First-principles data

The H interstitial in Bi2Se2S [Pnma, no. 62] (growth conditions giving the lowest defect formation energy) was studied in r2SCAN+rVV10 with HSE06 band edges, where its energy of formation for net charge +1 with the electron chemical potential at the VBM equals -0.13 eV and its energy of formation for net charge -1 with the electron chemical potential at the VBM equals 2.56 eV.
Bi2CuO4 [P4/ncc] was studied in DFT-r2SCAN, where its energy above the hull (EAH) equals 0.0 meV/atom, its cohesive energy equals 3.99 eV atom⁻¹, its crystal density equals 8.58 g/cm³ and its formation enthalpy with spin-orbit coupling equals -1.043 eV atom⁻¹. As measured, it has a density of 8.64 g/cm³ (kusachiite, X-ray density).
Within r2SCAN+rVV10, a disordered solid solution of Zn0.111Mg0.889Te [F-43m, no. 216] is found to have a ⟨dNN(Mg–Te)⟩ of 2.79 Å and a ⟨dNN(Zn–Te)⟩ of 2.66 Å.
YSnF7 (100) [P21/c, no. 14] (F termination above F) was studied in DFT-r2SCAN, where its surface relaxation Δz of the outer F atoms (relative to the slab center, outward positive) equals 0.11 Å.